Calculated properties

Formula; Symmetry; Case; Theory; Remark; Work function Φ [eV]
MoCrCN (11-20); #156; 7.0-Å-thick slab; GGA-PBEsol; -; 4.23
Mo4V5 (110); #139; 19.3-Å-thick slab; r²SCAN; -; 4.75
AgCo (11-20); #156; 6.7-Å-thick slab; r²SCAN; -; 4.20
V (vanadium); -; (0001)-oriented film, ca. 11 Å thick, outermost vanadium exchanged for manganese; r²SCAN; -; 4.43
Pt2AuSn4; R-3m; (10-11) surface, 11.3 Å film; r²SCAN+rVV10+SOC; -; 4.51
HfNb2Mo; P4/mmm; (110) surface, 9.1 Å film; r²SCAN+SOC; -; 4.40
Sr2InAs2; Cmc21; (100) surface, 6.5 Å film; HSE; doubtful: this k-mesh is coarse for a metal; 3.27
Au4MnY; -; (110)-oriented film, ca. 8 Å thick, outermost gold exchanged for silver; r²SCAN; -; 4.02